Relaxed structures from a DFT study of interstitial Cl at the ⟨100⟩ edge dislocation in W (Im-3m)

They can include metastable forms and reference structures, such as a clean host or a free molecule. Learned potentials proposed many of the starting structures, and made any amorphous part.

The defect in the dipole's cell (ClW588), relaxed in PBEsol with the first 376 atoms held:
589
Lattice="33.445 0 0 0.0809 31.2054 2.2307 0 0 8.9226" pbc="T T T"
W 2.45 0.112 2.232
W 5.795 0.27 2.232
W 12.425 0.322 2.232
W 9.115 0.389 2.233
W 30.802 2.045 2.232
W 0.664 2.185 2.232
W 3.999 2.333 2.232
W 14.274 2.309 2.232
W 7.396 2.539 2.232
W 10.779 2.627 2.232
W 19.402 4.161 2.232
W 29.096 4.163 2.231
W 16.137 4.323 2.232
W 32.348 4.284 2.231
W 2.171 4.414 2.232
W 12.809 4.541 2.233
W 5.481 4.56 2.232
W 8.957 4.834 2.232
W 21.084 6.326 2.231
W 24.266 6.288 2.231
W 27.449 6.329 2.231
W 17.896 6.437 2.232
W 30.641 6.422 2.231
W 0.392 6.541 2.232
W 14.69 6.59 2.232
W 3.595 6.667 2.232
W 11.393 6.681 2.233
W 6.807 6.814 2.232
W 22.718 8.534 2.231
W 25.854 8.534 2.232
W 19.59 8.608 2.232
W 28.993 8.598 2.231
W 16.487 8.743 2.232
W 32.126 8.707 2.232
W 1.792 8.837 2.232
W 13.454 8.913 2.232
W 4.85 8.987 2.232
W 7.802 9.185 2.233
W 10.563 9.183 2.232
W 21.205 10.814 2.231
W 24.3 10.77 2.231
W 27.401 10.803 2.231
W 18.135 10.932 2.232
W 30.495 10.9 2.231
W 0.12 11.032 2.232
W 15.109 11.109 2.232
W 3.159 11.185 2.232
W 12.132 11.34 2.232
W 6.156 11.366 2.233
W 9.147 11.52 2.232
W 22.769 13.034 2.231
W 25.846 13.027 2.231
W 19.71 13.134 2.232
W 28.918 13.105 2.231
W 31.969 13.237 2.232
W 16.683 13.304 2.232
W 1.557 13.392 2.232
W 13.679 13.516 2.232
W 4.576 13.559 2.232
W 7.603 13.698 2.233
W 10.657 13.694 2.232
W 30.408 15.446 2.232
W 33.437 15.603 2.232
W 15.21 15.702 2.232
W 3.022 15.76 2.233
W 6.063 15.893 2.233
W 9.124 15.944 2.233
W 12.184 15.875 2.233
W 1.46 17.969 2.232
W 4.512 18.101 2.233
W 13.72 18.072 2.232
W 7.584 18.179 2.233
W 10.661 18.172 2.233
W 2.935 20.306 2.233
W 6.028 20.403 2.233
W 9.13 20.437 2.233
W 12.224 20.392 2.233
W 1.303 22.499 2.233
W 4.436 22.608 2.233
W 7.576 22.673 2.232
W 10.712 22.672 2.233
W 2.789 24.784 2.233
W 5.981 24.877 2.233
W 9.164 24.918 2.233
W 12.345 24.88 2.233
W 1.082 26.922 2.233
W 4.334 27.044 2.233
W 7.571 27.131 2.233
W 10.794 27.138 2.233
W 2.628 29.161 2.232
W 5.926 29.295 2.233
W 12.462 29.318 2.232
W 9.198 29.371 2.233
W 0.782 0.036 4.463
W 4.119 0.189 4.463
W 14.101 0.205 4.463
W 7.46 0.346 4.463
W 10.766 0.388 4.463
W 32.454 2.115 4.462
W 15.971 2.182 4.463
W 2.324 2.257 4.463
W 5.684 2.424 4.463
W 12.457 2.529 4.462
W 9.075 2.605 4.463
W 27.475 4.113 4.462
W 17.77 4.238 4.462
W 30.719 4.221 4.462
W 0.532 4.348 4.462
W 14.488 4.428 4.463
W 3.808 4.481 4.462
W 7.179 4.674 4.463
W 10.594 4.912 4.462
W 22.674 6.297 4.462
W 25.855 6.3 4.462
W 19.489 6.374 4.462
W 29.042 6.37 4.462
W 16.29 6.512 4.463
W 32.237 6.48 4.462
W 1.988 6.603 4.462
W 5.187 6.731 4.463
W 13.061 6.655 4.463
W 8.479 6.904 4.462
W 24.284 8.525 4.462
W 21.151 8.563 4.462
W 27.423 8.559 4.462
W 30.56 8.65 4.462
W 18.032 8.67 4.462
W 0.24 8.77 4.463
W 14.951 8.826 4.463
W 3.329 8.908 4.463
W 11.968 9.009 4.462
W 6.335 9.067 4.464
W 9.197 9.36 4.463
W 22.75 10.782 4.462
W 25.85 10.777 4.462
W 28.95 10.845 4.462
W 19.666 10.865 4.462
W 16.614 11.014 4.463
W 32.033 10.962 4.462
W 1.644 11.107 4.463
W 13.614 11.212 4.463
W 4.661 11.273 4.463
W 7.637 11.475 4.463
W 10.658 11.481 4.463
W 24.307 13.019 4.462
W 21.236 13.073 4.462
W 27.384 13.057 4.462
W 18.192 13.211 4.462
W 30.446 13.166 4.462
W 0.043 13.313 4.463
W 15.179 13.408 4.463
W 3.068 13.475 4.463
W 6.085 13.639 4.463
W 12.176 13.619 4.463
W 9.13 13.722 4.463
W 31.923 15.524 4.463
W 16.715 15.603 4.463
W 1.507 15.683 4.463
W 4.54 15.831 4.463
W 13.7 15.797 4.463
W 7.59 15.933 4.464
W 10.656 15.926 4.463
W 33.387 17.894 4.463
W 2.984 18.04 4.463
W 12.194 18.133 4.463
W 6.046 18.15 4.464
W 9.123 18.187 4.464
W 1.396 20.244 4.463
W 4.48 20.361 4.463
W 7.579 20.429 4.463
W 10.68 20.424 4.464
W 2.869 22.557 4.463
W 6.007 22.647 4.463
W 12.279 22.643 4.463
W 9.146 22.681 4.463
W 1.193 24.726 4.463
W 4.387 24.836 4.464
W 7.574 24.906 4.463
W 10.756 24.91 4.463
W 2.711 26.986 4.463
W 5.955 27.093 4.463
W 9.185 27.148 4.463
W 12.408 27.104 4.463
W 0.975 29.091 4.463
W 4.28 29.231 4.463
W 7.566 29.345 4.463
W 10.829 29.363 4.463
W 32.647 31.17 4.463
W 2.45 0.112 6.693
W 5.795 0.27 6.694
W 12.425 0.322 6.694
W 9.115 0.389 6.694
W 30.802 2.045 6.693
W 0.664 2.185 6.693
W 3.999 2.333 6.693
W 14.274 2.309 6.694
W 7.396 2.539 6.694
W 10.779 2.627 6.694
W 19.402 4.161 6.693
W 29.096 4.163 6.693
W 16.137 4.323 6.693
W 32.348 4.284 6.693
W 2.171 4.414 6.693
W 12.809 4.541 6.694
W 5.481 4.56 6.694
W 8.957 4.834 6.694
W 21.084 6.326 6.693
W 24.266 6.288 6.693
W 27.449 6.329 6.693
W 17.896 6.437 6.693
W 30.641 6.422 6.693
W 0.392 6.541 6.693
W 14.69 6.59 6.693
W 3.595 6.667 6.693
W 11.393 6.681 6.694
W 6.807 6.814 6.693
W 22.718 8.534 6.693
W 25.854 8.534 6.693
W 19.59 8.608 6.693
W 28.993 8.598 6.693
W 16.487 8.743 6.693
W 32.126 8.707 6.693
W 1.792 8.837 6.693
W 13.454 8.913 6.693
W 4.85 8.987 6.694
W 7.802 9.185 6.694
W 10.563 9.183 6.694
W 21.205 10.814 6.693
W 24.3 10.77 6.692
W 27.401 10.803 6.693
W 18.135 10.932 6.693
W 30.495 10.9 6.693
W 0.12 11.032 6.693
W 15.109 11.109 6.693
W 3.159 11.185 6.693
W 12.132 11.34 6.693
W 6.156 11.366 6.694
W 9.147 11.52 6.694
W 22.769 13.034 6.693
W 25.846 13.027 6.693
W 19.71 13.134 6.693
W 28.918 13.105 6.693
W 31.969 13.237 6.693
W 16.683 13.304 6.693
W 1.557 13.392 6.693
W 13.679 13.516 6.694
W 4.576 13.559 6.694
W 7.603 13.698 6.694
W 10.657 13.694 6.694
W 30.408 15.446 6.693
W 33.437 15.603 6.694
W 15.21 15.702 6.693
W 3.022 15.76 6.694
W 6.063 15.893 6.694
W 9.124 15.944 6.694
W 12.184 15.875 6.694
W 1.46 17.969 6.694
W 4.512 18.101 6.694
W 13.72 18.072 6.694
W 7.584 18.179 6.694
W 10.661 18.172 6.694
W 2.935 20.306 6.694
W 6.028 20.403 6.694
W 9.13 20.437 6.694
W 12.224 20.392 6.694
W 1.303 22.499 6.694
W 4.436 22.608 6.694
W 7.576 22.673 6.694
W 10.712 22.672 6.694
W 2.789 24.784 6.694
W 5.981 24.877 6.694
W 9.164 24.918 6.694
W 12.345 24.88 6.694
W 1.082 26.922 6.694
W 4.334 27.044 6.694
W 7.571 27.131 6.694
W 10.794 27.138 6.694
W 2.628 29.161 6.694
W 5.926 29.295 6.694
W 12.462 29.318 6.694
W 9.198 29.371 6.694
W 0.782 0.036 8.924
W 4.119 0.189 8.924
W 14.101 0.205 8.925
W 7.46 0.346 8.925
W 10.766 0.388 8.925
W 32.454 2.115 8.924
W 15.971 2.182 8.924
W 2.324 2.257 8.924
W 5.684 2.424 8.925
W 12.457 2.529 8.924
W 9.075 2.605 8.925
W 27.475 4.113 8.924
W 17.77 4.238 8.924
W 30.719 4.221 8.924
W 0.532 4.348 8.924
W 14.488 4.428 8.925
W 3.808 4.481 8.924
W 7.179 4.674 8.924
W 10.594 4.912 8.924
W 22.674 6.297 8.924
W 25.855 6.3 8.924
W 19.489 6.374 8.924
W 29.042 6.37 8.923
W 16.29 6.512 8.924
W 32.237 6.48 8.924
W 1.988 6.603 8.924
W 5.187 6.731 8.925
W 13.061 6.655 8.925
W 8.479 6.904 8.924
W 24.284 8.525 8.924
W 21.151 8.563 8.924
W 27.423 8.559 8.924
W 30.56 8.65 8.924
W 18.032 8.67 8.924
W 0.24 8.77 8.924
W 14.951 8.826 8.924
W 3.329 8.908 8.924
W 11.968 9.009 8.924
W 6.335 9.067 8.925
W 9.196 9.36 8.925
W 22.75 10.782 8.924
W 25.85 10.777 8.924
W 28.95 10.845 8.924
W 19.666 10.865 8.924
W 16.614 11.014 8.925
W 32.033 10.962 8.924
W 1.644 11.107 8.925
W 13.614 11.212 8.924
W 4.661 11.273 8.925
W 7.637 11.475 8.925
W 10.658 11.481 8.925
W 24.307 13.019 8.924
W 21.236 13.073 8.924
W 27.384 13.057 8.924
W 18.192 13.211 8.924
W 30.446 13.166 8.924
W 0.043 13.313 8.925
W 15.179 13.408 8.924
W 3.068 13.475 8.924
W 6.085 13.639 8.925
W 12.176 13.619 8.925
W 9.13 13.722 8.925
W 31.923 15.524 8.924
W 16.715 15.603 8.924
W 1.507 15.683 8.924
W 4.54 15.831 8.924
W 13.7 15.797 8.924
W 7.59 15.933 8.924
W 10.656 15.926 8.924
W 33.387 17.894 8.923
W 2.984 18.04 8.924
W 12.194 18.133 8.924
W 6.046 18.15 8.924
W 9.123 18.187 8.924
W 1.396 20.244 8.924
W 4.48 20.361 8.924
W 7.579 20.429 8.924
W 10.68 20.424 8.924
W 2.869 22.557 8.924
W 6.007 22.647 8.924
W 12.279 22.643 8.924
W 9.146 22.681 8.924
W 1.193 24.726 8.924
W 4.387 24.836 8.924
W 7.574 24.906 8.924
W 10.756 24.91 8.924
W 2.711 26.986 8.924
W 5.955 27.093 8.924
W 9.185 27.148 8.924
W 12.408 27.104 8.924
W 0.975 29.091 8.924
W 4.28 29.231 8.924
W 7.566 29.345 8.924
W 10.829 29.363 8.924
W 32.647 31.17 8.924
W 15.815 0.068 2.232
W 24.235 1.838 2.233
W 20.967 1.905 2.233
W 27.505 1.909 2.231
W 17.652 2.075 2.232
W 22.638 4.072 2.232
W 25.862 4.076 2.232
W 21.248 15.332 2.231
W 24.306 15.262 2.228
W 27.367 15.311 2.23
W 18.221 15.5 2.232
W 22.777 17.515 2.228
W 25.829 17.507 2.227
W 28.857 17.64 2.227
W 19.752 17.687 2.23
W 31.875 17.811 2.231
W 16.746 17.896 2.232
W 24.293 19.701 2.223
W 27.29 19.82 2.23
W 21.3 19.851 2.23
W 30.282 20.013 2.228
W 18.314 20.086 2.231
W 33.314 20.171 2.231
W 15.288 20.268 2.232
W 22.892 22.022 2.219
W 25.684 21.994 2.246
W 28.615 22.205 2.227
W 19.965 22.267 2.233
W 31.654 22.362 2.231
W 16.925 22.453 2.232
W 13.833 22.595 2.233
W 29.883 24.532 2.23
W 18.699 24.607 2.236
W 33.051 24.665 2.234
W 15.519 24.77 2.233
W 28.009 26.649 2.238
W 20.606 26.672 2.249
W 31.276 26.795 2.234
W 17.287 26.889 2.233
W 14.024 27.048 2.233
W 22.589 28.653 2.233
W 26.036 28.678 2.239
W 19.151 28.912 2.232
W 29.45 28.878 2.231
W 32.768 29.024 2.232
W 15.769 29.142 2.233
W 24.307 30.821 2.227
W 20.986 30.923 2.232
W 27.632 30.926 2.229
W 30.982 31.099 2.232
W 17.601 31.153 2.232
W 26.725 24.388 2.277
W 21.945 24.452 2.32
W 24.313 26.46 2.349
W 21.437 22.16 4.448
W 24.96 24.355 4.352
W 26.326 26.555 4.435
W 22.604 1.855 4.464
W 25.866 1.861 4.464
W 19.315 1.982 4.462
W 29.15 1.975 4.464
W 21.023 4.108 4.463
W 24.249 4.061 4.462
W 22.774 15.28 4.461
W 25.84 15.272 4.46
W 19.731 15.407 4.461
W 28.891 15.371 4.461
W 24.303 17.484 4.456
W 21.257 17.583 4.461
W 27.347 17.562 4.459
W 30.365 17.726 4.46
W 18.25 17.792 4.46
W 15.236 17.991 4.463
W 22.78 19.724 4.454
W 25.798 19.732 4.453
W 28.783 19.92 4.458
W 19.811 19.977 4.461
W 31.793 20.095 4.461
W 16.807 20.181 4.462
W 13.759 20.337 4.463
W 24.239 21.875 4.462
W 27.126 22.121 4.454
W 30.121 22.288 4.463
W 18.448 22.361 4.462
W 33.197 22.433 4.463
W 15.383 22.532 4.463
W 20.27 24.507 4.462
W 28.277 24.457 4.482
W 31.456 24.599 4.463
W 17.108 24.691 4.462
W 13.93 24.834 4.463
W 22.426 26.438 4.486
W 29.64 26.723 4.468
W 18.93 26.786 4.464
W 32.902 26.86 4.464
W 15.653 26.973 4.463
W 24.298 28.613 4.457
W 20.898 28.752 4.472
W 27.768 28.793 4.463
W 17.451 29.035 4.463
W 31.11 28.954 4.465
W 14.108 29.24 4.463
W 22.654 30.847 4.47
W 25.967 30.86 4.467
W 19.31 31.027 4.464
W 29.315 31.022 4.465
W 25.676 21.999 6.645
W 24.628 26.477 6.551
W 15.815 0.068 6.694
W 24.237 1.838 6.693
W 20.968 1.903 6.693
W 27.503 1.908 6.696
W 17.651 2.077 6.693
W 22.639 4.072 6.693
W 25.861 4.075 6.693
W 21.248 15.329 6.691
W 24.307 15.263 6.692
W 27.368 15.31 6.691
W 18.221 15.5 6.693
W 22.776 17.513 6.69
W 25.83 17.504 6.688
W 28.857 17.642 6.692
W 19.75 17.682 6.692
W 31.875 17.811 6.692
W 16.745 17.896 6.693
W 24.295 19.679 6.678
W 21.295 19.847 6.693
W 27.287 19.832 6.683
W 30.281 20.013 6.692
W 18.313 20.081 6.694
W 33.314 20.171 6.693
W 15.287 20.268 6.694
W 22.857 21.955 6.686
W 28.61 22.206 6.694
W 19.945 22.261 6.692
W 31.654 22.364 6.694
W 16.92 22.452 6.694
W 13.831 22.595 6.694
W 21.769 24.355 6.664
W 26.717 24.381 6.659
W 29.876 24.533 6.698
W 18.675 24.6 6.695
W 33.049 24.665 6.693
W 15.515 24.77 6.696
W 27.978 26.64 6.7
W 20.572 26.654 6.696
W 31.273 26.793 6.695
W 17.284 26.884 6.696
W 14.023 27.048 6.694
W 22.63 28.598 6.699
W 26.068 28.687 6.694
W 19.149 28.91 6.695
W 29.438 28.873 6.699
W 32.768 29.024 6.694
W 15.768 29.143 6.694
W 24.314 30.814 6.7
W 20.993 30.917 6.696
W 27.644 30.937 6.701
W 30.982 31.097 6.696
W 17.6 31.153 6.694
Cl 23.752 24.762 7.838
W 22.604 1.854 8.923
W 25.867 1.859 8.924
W 19.315 1.983 8.924
W 29.149 1.975 8.924
W 21.023 4.108 8.923
W 24.249 4.061 8.924
W 22.774 15.281 8.922
W 25.84 15.272 8.922
W 19.732 15.408 8.924
W 28.89 15.372 8.923
W 24.302 17.489 8.92
W 21.258 17.588 8.921
W 27.347 17.562 8.918
W 30.364 17.728 8.923
W 18.25 17.793 8.925
W 15.237 17.991 8.924
W 22.786 19.74 8.92
W 25.804 19.733 8.914
W 28.776 19.932 8.919
W 19.813 19.983 8.923
W 31.792 20.094 8.922
W 16.807 20.183 8.925
W 13.759 20.338 8.924
W 24.298 21.868 8.882
W 27.104 22.15 8.911
W 21.464 22.165 8.928
W 30.117 22.289 8.923
W 18.456 22.361 8.927
W 33.197 22.434 8.924
W 15.385 22.532 8.926
W 20.273 24.492 8.948
W 28.281 24.464 8.918
W 31.456 24.6 8.926
W 17.109 24.691 8.929
W 13.931 24.834 8.925
W 29.639 26.721 8.925
W 18.939 26.778 8.93
W 32.903 26.859 8.925
W 15.654 26.973 8.926
W 24.31 28.547 8.93
W 27.725 28.746 8.934
W 20.887 28.757 8.921
W 17.453 29.032 8.924
W 31.107 28.952 8.924
W 14.108 29.239 8.925
W 22.656 30.839 8.918
W 25.966 30.851 8.926
W 19.303 31.032 8.923
W 29.305 31.012 8.925
W 22.363 26.433 8.969
W 26.274 26.468 8.979
W 24.347 24.247 10.03
